DFT results

compound  symmetry  theory  result
CaSiSr  P-62m, #189  r2SCAN  avg. Bader vol. (Sr) 22.6 Å³; avg. Bader vol. (Ca) 16.8 Å³; avg. Bader vol. (Si) 51.6 Å³
Br2PSc2  P-3m1, #164  r²SCAN+rVV10  avg. Bader vol. (Sc) 10.8 Å³; avg. Bader vol. (P) 27.1 Å³; avg. Bader vol. (Br) 33.7 Å³